We ran DFT-r2SCAN on SrY2PtO6 in P21/c and found that its average volume per atom is 13.8 Å³/atom.

When Cu2HfSi in Cmcm is calculated with DFT-r2SCAN, the average volume per atom is 14.2 Å³/atom.

We ran DFT-r2SCAN on Ba2AuIn7 in P-4m2 and found that its average volume per atom is 29.2 Å³/atom.

When MgAg4Al3 in No. 12 is calculated with DFT-r2SCAN, the average volume per atom is 16.9 Å³/atom.

We ran DFT-r2SCAN on Ti2NbIr in Ama2 and found that its average volume per atom is 16.1 Å³/atom.

We ran DFT-r2SCAN on La2NpPuN6 in P21/c and found that its average volume per atom is 15.0 Å³/atom.

When Sc4AuSbO in No. 63 is calculated with DFT-r2SCAN, the average volume per atom is 19.3 Å³/atom.

We ran DFT-r2SCAN on CaNiRh in Imma and found that its average volume per atom is 16.3 Å³/atom.